tetragonal PdNiZn₅ (P4/mmm), neutral interstitial zinc (Znᵢ), 28-atom supercell, referenced to the pure elements by r2SCAN+rVV10 => energy of formation -0.60 eV
WNi4 (I4/m), (101) surface, 9.0 Å film by r2SCAN => DOS within ~0.2 eV of E_F 0.866 states/eV per atom
rhombohedral Mn₂AuC (112̄0) (R3̄m), 8.6-Å-thick slab by BEEF-vdW => DOS within ~0.2 eV of E_F 0.609 states/eV per atom, spin polarization near the Fermi level -27.62 %, maximum spin magnetic moment on a single atom 2.942 μB
rhombohedral BaIrRh₂In₄ (R3̄m) by PET-OMat-S (machine-learned potential) => E_form -0.30 eV/atom
monoclinic InGa₃P₃Sb (Pm) by HSE06 => average volume per atom 23.6 A^3/atom
cubic AuAg₇ (Fm3̄m), neutral gold vacancy (VAu), 32-atom host supercell, Au-rich regime by PBEsol => energy of formation 1.29 eV
hexagonal Cr₂RhN (P6̄m2), neutral nitrogen vacancy (VN), 36-site supercell by SOGGA => DOS within ~0.4 eV of E_F 0.965 states/eV per atom
rhombohedral Ta₇Ir₆ (101̄1) (R3̄m), 4.5-Å-thick slab by HSE03 => work function 4.26 eV
Ti4MoC4 (I4/m), (001) surface, 4.3 Å film by PBEsol+DMFT => largest paramagnetic-state d-shell local moment at long times 0.044 μB, maximum short-time (τ = 0) d-shell moment 1.763 μB
monoclinic Ti₃Zr₂C₂N₃ (100) (C2/m), 4.5-Å-thick slab by PBEsol => work function 3.97 eV
orthorhombic Ca₄ZnCdN₄ (Cmmm) by vdW-DF-C09 => E_form -1.00 eV/atom
tetragonal Ti₂VMo₅ (I4/mmm), niobium-for-vanadium substitution (Nb_{V}), substituted fraction x = 1/4 by r2SCAN+SOC => substitution energy E_sub -0.10 eV